4H-SiC (P6_3mc, hexagonal), Si-site Sc complexed with interstitial O, 4H polytype, charge +1, spin 1, on the quasi-cubic site of Si, about C1 symmetry, nucleus: C with 3 Si at 1.82 to 1.85 Å and 1 Sc at 2.08 Å, 3.58 Å from the atom with the most spin by HSE06 (remark: the ground state is unsure) => principal ¹³C hyperfine value (smallest in size) -1.26 MHz, principal ¹³C hyperfine value (middle in size) -1.47 MHz, principal ¹³C hyperfine value (largest in size) 15.1 MHz, core-polarization part of the isotropic ¹³C hyperfine coupling -6.25 MHz